First-principles data

a collision-limit estimate on ωB97M-V//PBE0-D3(BJ) run on gas-phase reaction AlMeCl2(OMe2) → AlMeCl2 + Me2O (remark: not checked against measurements) finished: common logarithm of an upper bound on the high-pressure-limit rate constant in s⁻¹ at 200 °C = 5.7, common logarithm of an upper bound on the high-pressure-limit rate constant in s⁻¹ at 300 °C = 7.9, common logarithm of an upper bound on the high-pressure-limit rate constant in s⁻¹ at 400 °C = 9.4
HSE06 ΔSCF on r2SCAN+rVV10 geometries run on hydroxylated (-111) surface of monoclinic HfO2 with 2.3 terminal and 2.3 bridging OH groups per nm², C atom (in C4H12N2Sb; bonded to 3 H and N; 1.1 Å above the adsorbate-free surface's top heavy atom; one of 3 alike) of the adsorbed product of the step O-H* + Sb(NMe2)3 → O-Sb(NMe2)2* + HNMe2, adsorbed at a surface density of 0.76 × 10¹⁴ per cm² (remark: not checked against measurements; the product may have lower forms; less sure, as electrons probably drifted into a level that the hole pulls down) finished: core-level C 1s binding-energy shift (relative to C bonded to 3 H and N in gaseous Sb(NMe2)3) = -0.09 eV
r2SCAN run on BAs (F-43m), relaxed [100] tensile loading at a fixed hydrostatic pressure of 8 GPa, with the pressurized crystal as the stress and strain reference finished: relative change in volume ΔV/V0 under 15% tensile strain = 10.4 %, relative change in volume ΔV/V0 under 17.5% tensile strain = 12.6 %, relative change in volume ΔV/V0 under 20% tensile strain = 14.8 %, relative change in volume ΔV/V0 under 22.5% tensile strain = 17.0 %, relative change in volume ΔV/V0 under 25% tensile strain = 19.4 %, relative change in volume ΔV/V0 under 27.5% tensile strain = 21.6 %
r2SCAN on r2SCAN+rVV10 geometries run on β-Si3N4(0001) carrying 6.0 F nm⁻² and 6.0 NH nm⁻², C atom (bonded to 3 H and Al; one of 3 alike) of intact adsorbed AlMe3, adsorbed at a surface density of 0.67 × 10¹⁴ per cm² (remark: at best metastable, as a reacted form is lower) finished: ground-state partial charge on C from Bader analysis = -0.74 e, Bader charge on core-ionised C, counting the hole's positive charge = -1.35 e, Bader electrons gained by the adsorbate upon core-hole creation (overestimates the charge transfer) = 0.05